First-principles data

formula; symmetry; theory; remark; ΔHf [eV/atom]
Sr2MgSe3; Immm; LAK; doubtful: it includes the strain energy of another functional's geometry; -1.89
InSbS3; Cmc21; r2SCAN+D3(BJ); -; -0.55
InTlLaSbSe₄; #10; TM; -; -0.82
Al₃Cu₂PtSc₃; #189; TPSS; doubtful: it includes the strain energy of another functional's geometry; -0.63